DFT results

rhombohedral Mg₁₃Se₇S₆ (R-3, #148)
functional: DFT (PBEsol)
net magnetization: 0.0 μ_B/atom

monoclinic CuSbTe₂ (C2/m, #12)
functional: r²SCAN+rVV10
net magnetization: 0.0 μ_B/atom

Cs2NiGeO4 (Pca21)
functional: r²SCAN+U
remark: the magnetic order is undecided
net magnetization: 0.0 μ_B/atom

ZrO(SeO3) (Pnma)
functional: r²SCAN+D4
net magnetization: 0.0 μ_B/atom

rhombohedral SrZnSn₂O₆ (R3, #146)
functional: hybrid DFT (HSE06)
net magnetization: 0.0 μ_B/atom

orthorhombic K₂CuVSe₂S₂ (Fdd2, #43)
functional: DFT (r2SCAN)
net magnetization: 0.0 μ_B/atom

monoclinic Ba₂WO₄(O₂) (P2₁/c, #14)
functional: r²SCAN+rVV10
net magnetization: 0.0 μ_B/atom

cubic MgZr₃C (Pm-3m, #221)
functional: DFT (r2SCAN)
net magnetization: 0.0 μ_B/atom

SeO2 (P212121)
functional: r²SCAN+rVV10
net magnetization: 0.0 μ_B/atom

orthorhombic TiRu₆Ga₅ (Cmmm, #65)
functional: DFT (r2SCAN)
net magnetization: 0.0 μ_B/atom

tetragonal TiSnO₄ (I-4m2, #119)
functional: hybrid DFT (HSE06)
net magnetization: 0.0 μ_B/atom

orthorhombic CsDyCdSe₃ (Cmcm, #63)
functional: r²SCAN+rVV10
remark: 4f moments left out
net magnetization: 0.0 μ_B/atom